| formula | case | functional | remark | bond angle Pt-H-Si [degrees] |
|---|---|---|---|---|
| elemental silicon-I | Pt–H complex (Pt_Si–H_i), charge +1, Cs symmetry, atom: the defect's H, with 1 Pt and 1 Si as neighbours | DFT-r2SCAN | the structure may be metastable in r2SCAN; may depend on the cell's size and k-points | 89 |